Computed values

orthorhombic Li6Fe5CoAs6 (space group C222, orthorhombic) / r²SCAN / formation energy per atom -0.48 eV per atom
monoclinic BaLaO2 (space group C2/m, monoclinic) / r²SCAN / formation energy per atom -2.83 eV per atom
monoclinic BiTi2O6 (space group C2/c, monoclinic) / r²SCAN+rVV10 / formation energy per atom -2.64 eV per atom
triclinic Fe13Si2 (space group P-1, triclinic) / r²SCAN / formation energy per atom -0.12 eV per atom
P2O2Te (space group Cmce) / r²SCAN+rVV10 / formation energy per atom -1.01 eV per atom
monoclinic LaCuZrN2 (space group P2_1/m, monoclinic) / r²SCAN / formation energy per atom -1.35 eV per atom
cubic AlB4O6N (space group F-43m, cubic) / r²SCAN / formation energy per atom -2.56 eV per atom
monoclinic LaCu5Si (space group C2/m, monoclinic) / r²SCAN / formation energy per atom -0.26 eV per atom